First-principles data

formula & system & theory & remark & result \\
\hline
amorphous ternary oxide containing indium and zinc in a mole ratio of 1 to 5 & O atom (bonded to 1 In and 3 Zn at 2.00 to 2.18 Å), defect-free, melt-quenched sample 1 & HSE06 on r2SCAN geometries & such values missed their lab check; a learned potential made the glass & electric quadrupole coupling constant C_Q of the O-17 nucleus 6.09 MHz \\
SiGe (space group F-43m) doped with 3.7×10²⁰ cm⁻³ Sb occupying 1.56% of the Si sublattice & chemically ordered alloy, periodic neutral impurities, r2SCAN lattice of the undoped host, spin-orbit coupling neglected & HSE06 on r2SCAN geometries & this method missed its lab check & calculated Eg(charged) − Eg(neutral) for the undoped host with as many extra electrons in jellium -0.015 eV; optical effective mass of the undoped host with the same number of electrons added in a jellium background 0.324 m_e; unscreened Drude plasma energy with the dopants replaced by jellium at the same free-electron density 1.25 eV \\
hydroxylated monoclinic ZrO2(-111), with 4.5 bridging OH per nm² & reaction [C4H10O3P]H* + Hf(NMe2)4 → [C4H10O3P]Hf(NMe2)3* + HNMe2 (Hf(NMe2)4 = tetrakis(dimethylamido)hafnium) at a full inhibitor layer of butylphosphonic acid (bound by BuPO3H2 + OH* → PC4H10O3* + H2O; 4.5 per nm²), less one molecule per cell,, 1.33 nm² cell & optB88-vdW//r2SCAN+rVV10 & not checked against measurements; a chelated product may be lower; the reference layer relaxed to a lower form & final-state energy with products adsorbed, relative to reactants at infinite separation -2.16 eV; E(separated products) − E(separated reactants) -1.30 eV \\
reaction RhCp(CO)* → Rh(Cp)* + CO* on Si-terminated MnP-type RhSi(011) (axes b < a < c) & - & harmonic transition-state theory on RPBE//rev-vdW-DF2 & - & log10 of the forward rate constant in s⁻¹ at 200 °C 12.8; log10 of the forward rate constant in s⁻¹ at 300 °C 12.7; log10 of the forward rate constant in s⁻¹ at 400 °C 12.7; base-10 logarithm of the per-site reverse rate constant in s⁻¹ at 300 °C and unit coverages 10.4 \\
decomposition of surface-bound P2 to 2 surface-bound phosphorus atoms on the Ru(10-15) facet & - & r2SCAN+rVV10//rev-vdW-DF2 & not checked against measurements & reaction energy relative to isolated adsorbed species, without coadsorbate interactions -1.91 eV \\
clean copper (111) surface & reaction [C6H6N]* + HfCp2Cl2 → Cl* + [C6H6N]Hf(C5H5)2Cl (HfCp2Cl2 = dichlorobis(cyclopentadienyl)hafnium) at a full inhibitor layer of aniline (bound by aniline → C6H6N* + ½ H2; 5.4 per nm²), slab cell with a surface area of 1.48 nm² & optB88-vdW//r2SCAN+rVV10 & not checked against measurements; a higher saddle may lie on the way; a surface atom is drawn up, over an unknown barrier; an inhibitor lifts off the surface, over an unknown barrier; an unconfirmed saddle & transition-state energy relative to the separated reactants 1.05 eV; transition-state energy relative to the adsorbed state 1.66 eV \\
theta-aluminum(III) oxide & aluminum monovacancy, charge +2, spin 3/2, on the Al site with 4 O at a mean 1.77 Å, about C1 symmetry, nucleus: Al with 6 O at 1.85 to 2.00 Å, 1.9 Å from the atom with the most spin, mean of 2 alike & DD-PBE0 on HSE06 geometries & a lower, rearranged state exists; the state is in doubt; the ground state is unsure & ²⁷Al quadrupolar coupling constant 3.65 MHz; net unpaired spin inside the atomic Voronoi polyhedron -0.005 electrons \\
reaction SiI3N(C(CH3)(NCH3))(CH3)* → Me-amd* + SiI3* on Sc/Si-terminated ScSi(010) (axes c < a < b) & Me-amd: N,N'-dimethylacetamidinate & harmonic transition-state theory on optB88-vdW//rev-vdW-DF2 & the same calculation in rev-vdW-DF2 missed its lab check on barriers; the program warned about an electronic state; it probably has a faster way to split; only an estimate, as no saddle converged; a reactant or product has no intact minimum & base-10 logarithm of the per-site reverse rate constant in s⁻¹ at 300 °C and unit coverages -15.7 \\
polar Pca2_1 HfO2(111) slab between the W faces of two WN(0001) electrodes shorted together & MFM stack with abrupt interfaces, single-domain FE of 6 cation layers, NiAs-type WN strained to the FE lattice, P counted from nonpolar cubic fluorite & r2SCAN+rVV10 & not checked against measurements; the electrode is strained by up to 5.0% & P⊥(mid-film)/P⊥(bulk) 122 % \\
gas-phase dissociative electron attachment e⁻ + Ru(iPrCp)2 → Ru(iPrCp) + iPrCp⁻ & - & B2GP-PLYP-D3(BJ)//ωB97X-D3(BJ) & not checked against measurements & thermochemical threshold Eth(0 K) 4.62 eV \\
the gas-phase ion-pair formation e⁻ + MoCpCl(CO)2 → MoCl(CO)2⁺ + Cp⁻ + e⁻ & - & r2SCAN-D4//ωB97X-D3(BJ) & not checked against measurements; a ground state's spin is unsure & thermochemical threshold Eth(0 K) 10.10 eV \\
a single Ru adatom on Mo(110) with Pt in a quarter of its top layer & - & transition-state theory on RPBE with r2SCAN+rVV10's prefactor & not checked against measurements; the added element's arrangement is assumed; the prefactor is assumed, and may be tenfold off & atomic exchange rate per path, adatom with surface atom, at 25 °C 0.021 s⁻¹; atomic exchange rate per path, adatom with surface atom, at 100 °C 13 s⁻¹; atomic exchange rate per path, adatom with surface atom, at 250 °C 19000 s⁻¹; atomic exchange rate per path, adatom with surface atom, at 400 °C 1.1e+06 s⁻¹ \\
single chromium adatom on suspended monolayer MoSe2 (1H polytype) without defects & - & HSE06+rVV10 on r2SCAN+rVV10 geometries & not checked against measurements; assumes that the spin changes freely & activation energy for penetration of the sheet from the site where it lands 2.35 eV \\
the gas-phase oxidative addition Rh(CH2CHCH2)(CO) + HI → RhH(CH2CHCH2)I(CO) & - & ωB97M-V//ωB97X-D3(BJ) & this method missed its lab check on transition metals' reaction enthalpies & ΔH of reaction at 298 K -146.0 kJ/mol; ΔG_rxn (100 °C, 1 bar) -91.3 kJ/mol; ΔG_rxn (200 °C, 1 bar) -76.3 kJ/mol; ΔG_rxn (300 °C, 1 bar) -61.4 kJ/mol; ΔG_rxn (400 °C, 1 bar) -46.6 kJ/mol \\
wurtzite AlN with Mg on 16.7% of the cation sites and Zr on 16.7% of the cation sites & stress-free, one quasi-random Al32Mg8Zr8N48 cell, single domain & PBEsol & the same calculation in r2SCAN+rVV10 missed its lab check & d33 20.6 pm/V; d31 -7.5 pm/V; d15 -3.6 pm/V; d33,f piezo coefficient of a clamped thin film (c-axis direction) 11.97 pm/V \\
clean GaP(001) with the (2×4) mixed-dimer reconstruction & reaction PH3(g) → PH2* + H* (dissociative adsorption; PH2 goes to the Ga atom and H to the P atom) at the two atoms of one dimer (bare Ga and bare P), lateral cell area of 2.36 nm² & HSE06-D3(BJ)//r2SCAN+rVV10 & r2SCAN+rVV10 missed its lab check on barriers & forward reaction barrier from the adsorbed state 0.99 eV; transition-state energy relative to the separated reactants 0.22 eV; Ea,rev 1.26 eV \\
amorphous SiO2 with 4.1×10¹⁴ OH/cm² & reaction O-H* + MoO2Cl2 → O-MoO2Cl* + HCl at a full inhibitor layer of (dimethylamino)trimethylsilane (bound by SiMe3(NMe2) + H* → SiC3H9* + C2H7N; 2.8 per nm²), less one molecule per cell,, slab cell with a surface area of 1.45 nm² & ωB97M-V//r2SCAN+rVV10 & not checked against measurements; one patch of a glass that a learned potential made; the slab has a lower form & transition-state energy relative to the separated reactants 0.36 eV; transition-state energy relative to the adsorbed state 0.87 eV; final-state energy with products adsorbed, relative to reactants at infinite separation -0.16 eV; E(separated products) − E(separated reactants) 0.12 eV \\
(10-10)-oriented LaCl3 surface & reaction La* + 3 Cl* + Hacac(g) → La vacancy + LaCl2(acac)(g) + HCl(g) at a top La atom (originally bonded to 8 Cl), A = 1.96 nm² per surface cell & r2SCAN+rVV10 & this method missed its lab check on which materials etch & energy of the overall reaction per atom removed 4.32 eV \\
CH3N(C)CH2 adsorbed on the W(110) surface & - & rev-vdW-DF2 & - & q_Bader(ads) -1.25 e; ΔΦ_ads at an area of 1.14 nm² per adsorbate -0.54 eV; highest adsorbate normal-mode frequency (harmonic approximation) 3042 cm⁻¹ \\
vacant O site near the boundary between non-crystalline HfO2 and non-crystalline Al2O3 & distance to interface 2 = 0.5 Å, in a-Al2O3, nearest neighbors 2 × Al, 1 × Hf & HISS & one site in one model; shallow levels aren't counted; a nearby site is lower; a lower state of another sort isn't counted; a lower structure may be missing & thermodynamically stable charge state with EF at the valence band maximum of amorphous HfO2 2 e; thermodynamically stable charge state for EF at the a-HfO2 CBM -2 e \\
the gas-phase dissociation Be(OH)2 → Be(OH) + OH & - & ωB97M-V//ωB97X-D3(BJ) & not checked against measurements & ΔE_diss(0 K) 5.96 eV \\
non-crystalline In–Ga–Zn oxide with [In]:[Ga]:[Zn] = 3:1:1 & In atom (neighbours O at 2.08, 2.13, 2.14 and 2.15 Å; nearest metal Ga at 3.08 Å; 1.92 Å from the defect) at an O vacancy (charge +1; the missing O was bonded to 4 In; nearest metals In at 1.9 Å, In at 2.1 Å, In at 2.3 Å, In at 2.8 Å and Zn at 3.8 Å) & LAK on r2SCAN geometries & not checked against measurements; a learned potential made the glass; the structure isn't a minimum in HSE06; the isotropic part lacks core polarization; this form is never the stable one in HSE06 & a_iso(¹¹⁵In) 835 MHz; A_min(¹¹⁵In) (hyperfine principal value of smallest magnitude) 792 MHz; ¹¹⁵In A-tensor principal value (middle by absolute value) 794 MHz; A_max(¹¹⁵In) (hyperfine principal value of largest magnitude) 920 MHz \\
reaction Ti(N(CH3)2)2(Cp)* → Ti(N(CH3)2)(Cp)* + N(CH3)2* on N/Ti-terminated TiN(100) & - & harmonic transition-state theory on optB88-vdW//rev-vdW-DF2 & the same calculation in rev-vdW-DF2 missed its lab check on barriers & log10 of the forward rate constant in s⁻¹ at 200 °C 0.6; log10 of the forward rate constant in s⁻¹ at 300 °C 2.9; log10 of the forward rate constant in s⁻¹ at 400 °C 4.6; base-10 logarithm of the per-site reverse rate constant in s⁻¹ at 300 °C and unit coverages 5.0 \\
InGaZnO4 in the amorphous state & O atom (neighbours Zn at 1.94 Å (which has 4 O), In at 2.14 Å (5 O), In at 2.14 Å (5 O), In at 2.34 Å (7 O)), defect-free, melt-quenched sample 7, broadened by 1 eV, energy scale aligned to the experimental peak of ZnO & r2SCAN with a full core hole & such values missed their lab check; a learned potential made the glass & oxygen K-edge photoabsorption onset (defined by σ reaching 0.25 Mb) 531.66 eV; centre of gravity of the oxygen K-edge X-ray absorption spectrum over 528–548 eV 538.26 eV; location of the 1st of 2 maxima in the O K-edge absorption cross-section 533.7 eV; hν at the 2nd of 2 O K-edge absorption maxima 539.0 eV \\